antifluorite Na<sub>2</sub>O by DFT (PBEsol) → mean lattice thermal conductivity at 300 K 8.200 W/(m K), mean lattice thermal conductivity at 300 K with a single isotope of each element 8.201 W/(m K)